First-principles data

Q: What does DFT (PBEsol) give for ordered CsSn0.5Ge0.5Br1.5Cl1.5 (Pmmm, No. 47) (+3% biaxial strain in the (001) plane, other dimensions held) (remark: doubtful: the gap is so narrow that the bands may be inverted)?
A: The conduction-band effective mass is 0.11 mₑ.